Calculated properties

Q: What does CCSD(T)//ωB97X-D3(BJ) give for gaseous Hf(NH2)3(NMe2) (name: triamido(dimethylamido)hafnium) (remark: not checked against measurements)?
A: The vertical ionization potential is 8.13 eV and the adiabatic IE is 7.31 eV.